Calculated properties

[RPBE//rev-vdW-DF2] reaction Ir(acac)3* → Ir(CH3C(O)CC(CH3)O)(acac)2* + H* on Ir(111) precovered with 15.5 Si per nm², 1.61 nm² cell, acac: acetylacetonate (remark: this method puts whole depositions too far uphill; an adsorbed state may be short-lived): ΔE_rxn (species adsorbed separately) = 1.28 eV
[r2SCAN+rVV10] hydrogen-passivated germanium (110) surface outside the reaction site, reaction SiH2CH3* → SiH* + CH4(g) (elimination from an adsorbed fragment; the group's CH3 leaves with one of its own H atoms) at two bonded surface atoms (Ge-SiH2CH3 and Ge-H), 1.36 nm² slab cell (remark: not checked against measurements): energy change of reaction, final state = separated products = 1.80 eV, reaction energy to the adsorbed products, before desorption = 1.67 eV, desorption energy of the gaseous product = 0.13 eV